DFT-r2SCAN predicts that an O atom (bonded to 2 In and 1 Zn; 3.13 Å from the defect) at an O vacancy holding one H (charge +1; as H on metal; the missing O was bonded to 3 In; nearest metals In at 2.1 Å, In at 2.2 Å, In at 2.6 Å, Ga at 2.7 Å and Ga at 3.2 Å) in amorphous In-Ga-Zn oxide (In:Ga:Zn = 2:1:3) (remark: such values missed their lab check; a learned potential made the glass) has a quadrupole coupling C_Q of ¹⁷O of 3.08 MHz and a field-gradient asymmetry η of 0.77.
DFT-r2SCAN predicts that a Si dangling bond (backed by three Si, a centre of the Pb family) near the interface of SiO2 on biaxially strained Si0.75Ge0.25(110) (in-plane lattice constant of Si) (0.7 Å into the Si0.75Ge0.25 from interface 2, total charge 0, reaction: Si• + H2 → Si-H + H) (remark: one path at one site in one model; the same calculation in HSE06 missed its lab check) has a reaction energy from separated reactants to separated products of 1.30 eV.